CdSr2MoO5 (Immm); vdW-DF2; hole effective mass (harmonic mean over directions) 0.686 m₀
C7H6Cl4N2O2 (Cc); rVV10; hole effective mass (harmonic mean over directions) 5.203 m₀
C₄H₇BrINTe₂ (Cc, no. 9), at 9 GPa; GLLB-SC; hole effective mass (harmonic mean over directions) 1.542 m₀
C₂N₂S₂Se (Pnma, no. 62); rVV10; hole effective mass (harmonic mean over directions) 2.270 m₀
AgNCO (Cm, no. 8); TASK; hole effective mass (harmonic mean over directions) 1.790 m₀
B₅AlN₄As₂ (R3, no. 146); GFN1-xTB (tight binding); hole effective mass (harmonic mean over directions) 0.650 m₀; modulus of rigidity (Hill average) 111.6 GPa; VRH Young's modulus 274.7 GPa; elastic stiffness c11 461.3 GPa; elastic stiffness c12 112.2 GPa
K₂Li₂HfSe₄ (C2/m, no. 12); HISS (remark: doubtful); hole effective mass (harmonic mean over directions) 0.575 m₀
BaHfSb2O8 (C2/m), +1.5% biaxial strain in the (001) plane, other dimensions held; LDA (remark: doubtful); hole effective mass (harmonic mean over directions) 3.545 m₀
C9H5N (P-1), +1.5% biaxial strain in the (001) plane; HLE16 (remark: doubtful); hole effective mass (harmonic mean over directions) 4.388 m₀
CsNa₂Sb (Fm3̄m, no. 225); GGA-PBEsol; hole effective mass (harmonic mean over directions) 0.201 m₀; modulus of rigidity (Hill average) 9.77 GPa; VRH Young's modulus 25.07 GPa; elastic stiffness c11 38.82 GPa; elastic stiffness c12 9.44 GPa
CuNCO (Cm, no. 8); LDA (remark: doubtful); hole effective mass (harmonic mean over directions) 3.328 m₀
Mg2Be4Se3Te3 (P3m1), on the lattice of Cd2Be4Se3Te3; LDA; hole effective mass (harmonic mean over directions) 0.443 m₀
Al₅B₂P₂As₅ (R3m, no. 160), biaxially strained by +2% in the (0001) plane; r²SCAN; hole effective mass (harmonic mean over directions) 0.287 m₀; strain-induced change in total energy 8.749 meV atom⁻¹; ⟨σ_∥⟩ (tension positive) 3.475 GPa
Y₂Si₂O₇ (Fd3̄m, no. 227), +1% uniaxial strain parallel to [110]; mTASK (remark: doubtful); hole effective mass (harmonic mean over directions) 1.585 m₀
C4H9NO2Se (P-1), +1% uniaxial strain along [010], other dimensions held; rVV10 (remark: doubtful); hole effective mass (harmonic mean over directions) 2.453 m₀
C₄H₉N₅ (C2/c, no. 15); optB88-vdW (remark: doubtful); hole effective mass (harmonic mean over directions) 3.760 m₀